Calculated properties

| Crystal | Case | Theory | Remark | Mean energy of the minority-spin Ce f level in the conduction band (above the valence band edge) [eV] | Bottom of the minority-spin Ce f level in the conduction band (above the valence band edge) [eV] | Top of the minority-spin Ce f level in the conduction band (above the valence band edge) [eV] | Filling of the minority-spin Ce f level in the conduction band [%] | Share on Ce of the minority-spin Ce f level in the conduction band [%] |
|---|---|---|---|---|---|---|---|---|
| beta-Ga$_2$O$_3$ (C2/m) containing 1.6×10²¹ cerium atoms per cubic centimeter in place of 4.17% of its gallium atoms | periodic neutral impurity centers of C$_{1h}$ symmetry, 6 O in the first coordination shell, pristine r2SCAN lattice vectors, non-SOC calculation | LAK on r²SCAN geometries | not checked against measurements; dopant states pin the Fermi level, so the carrier count is an estimate | 6.08 | 5.77 | 6.82 | 0.0 | 84 |